Simulation summary

## Al5AgNiRhCo2 (space group Amm2)
DFT (r2SCAN) results
V/N: 12.7 Å^3/atom